Simulation summary

| Formula | Symmetry | Method | Lowest optical phonon at the zone centre (negative if imaginary) [cm⁻¹] |
|---|---|---|---|
| CsTaCl6 | R-3 | PET-MAD-S 1.6 (machine-learned potential) | 18.36 |